Calculated properties

- TaAu5 (P4/mmm, no. 123), point defect Vac_Au^× (site 2 of 3), supercell of 24 atoms, under gold-rich conditions: PET-OMat-S (machine-learned potential) defect formation energy 0.41 eV